Calculations on Mg2MnCl6 (C2/m) with PBEsol+DMFT yield a largest persistent d-electron local moment in the paramagnet of 4.867 μ_B and a largest instantaneous d-shell moment m_inst of 4.880 μ_B. Calculations on a substitutional Ag impurity at the Pd site (Ag(Pd)) (12-fold site) in tetragonal Pd5ZnSe (P4/mmm, tetragonal) (1 of 20 replaced) with PBEsol+DMFT yield a largest persistent d-electron local moment in the paramagnet of 0.019 μ_B and a largest instantaneous d-shell moment m_inst of 0.670 μ_B. With PBEsol+DMFT, we obtain for fcc cobalt a largest persistent d-electron local moment in the paramagnet of 0.624 μ_B and a largest instantaneous d-shell moment m_inst of 1.579 μ_B. Calculations on a neutral Nb vacancy in Cs2NbCl4I2 (I4/mmm) (36-atom cell) with PBEsol+DMFT yield a largest persistent d-electron local moment in the paramagnet of 0.000 μ_B and a largest instantaneous d-shell moment m_inst of 1.559 μ_B. With PBEsol+DMFT, we obtain for a substitutional Mn impurity at the Cr site (Mn(Cr)) (site 2 of 4) in trigonal Cr2Nb2C3Si (P3m1, trigonal) (doped with 25% manganese) a largest persistent d-electron local moment in the paramagnet of 2.028 μ_B and a largest instantaneous d-shell moment m_inst of 2.643 μ_B. With PBEsol+DMFT, we obtain for a substitutional Fe impurity at the Sn site (Fe(Sn)) in tetragonal Sc2TiSnN (P4/mmm, tetragonal) (doped with 12.5% iron) a largest persistent d-electron local moment in the paramagnet of 1.720 μ_B and a largest instantaneous d-shell moment m_inst of 2.350 μ_B. With PBEsol+DMFT, we obtain for tetragonal VMn2Al5 (I4/mmm, tetragonal) a largest persistent d-electron local moment in the paramagnet of 2.127 μ_B and a largest instantaneous d-shell moment m_inst of 2.668 μ_B. Calculations on monoclinic Hf2Mo2C3(001) (C2/m, monoclinic) (5.2 Å thick film) with PBEsol+DMFT yield a largest persistent d-electron local moment in the paramagnet of 0.149 μ_B, a largest instantaneous d-shell moment m_inst of 1.750 μ_B and a mass enhancement factor of 1.073. With PBEsol+DMFT, we obtain for a substitutional Mn impurity at the Ti site (Mn(Ti)) (14-fold site) in hexagonal Ti6CoGa2 (P-62m, hexagonal) (doped with 8.33% manganese) a largest persistent d-electron local moment in the paramagnet of 2.750 μ_B and a largest instantaneous d-shell moment m_inst of 3.189 μ_B. Calculations on monoclinic Ni3PtPd3Al (C2/c, monoclinic) with PBEsol+DMFT yield a largest persistent d-electron local moment in the paramagnet of 0.489 μ_B, a largest instantaneous d-shell moment m_inst of 1.042 μ_B and a mass enhancement factor of 2.311. With PBEsol+DMFT, we obtain for orthorhombic TiVO4(110) (Pmc21, orthorhombic) (10.4 Å thick film) a largest persistent d-electron local moment in the paramagnet of 0.965 μ_B and a largest instantaneous d-shell moment m_inst of 1.588 μ_B. Calculations on PdRhNi2AsP (P4mm) with PBEsol+DMFT yield a largest persistent d-electron local moment in the paramagnet of 0.043 μ_B, a largest instantaneous d-shell moment m_inst of 1.192 μ_B and a mass enhancement factor of 1.164. With PBEsol+DMFT, we obtain for tetragonal CsMnF4 (P4/n, tetragonal) a largest persistent d-electron local moment in the paramagnet of 3.925 μ_B and a largest instantaneous d-shell moment m_inst of 3.977 μ_B. Calculations on orthorhombic ruthenium dinitride (Pnnm, orthorhombic) with PBEsol+DMFT yield a largest persistent d-electron local moment in the paramagnet of 0.144 μ_B and a largest instantaneous d-shell moment m_inst of 1.467 μ_B. Calculations on the (100) surface of RhCo2Pt (I-4m2) (5.5 Å film) with PBEsol+DMFT yield a largest persistent d-electron local moment in the paramagnet of 1.749 μ_B and a largest instantaneous d-shell moment m_inst of 1.955 μ_B. Calculations on hexagonal Ta6NiGe2 (P-62m, hexagonal) with PBEsol+DMFT yield a largest persistent d-electron local moment in the paramagnet of 0.035 μ_B, a largest instantaneous d-shell moment m_inst of 1.098 μ_B and a mass enhancement factor of 1.030.